DFT results

Within PBEsol with Hubbard-I f levels, CaEuSnCl6 (space group P3m1) is found to have a calculated Hubbard-I band gap, where it vanishes or is determined by a 4f level of 3.3 eV.